DFT results

1. NbVO4 (P21/c): hybrid DFT (HSE06) calculated smallest valence-to-conduction band separation at the same k-point 2.51 eV
2. PuNbO6 (R-3): hybrid DFT (HSE06) calculated smallest valence-to-conduction band separation at the same k-point 2.42 eV